{"compound": "S", "space_group": "P3_221", "system": "under uniaxial strain of +1% in the [0001] direction", "method": "RS-DDH", "computed minimum direct band gap [eV]": 3.810}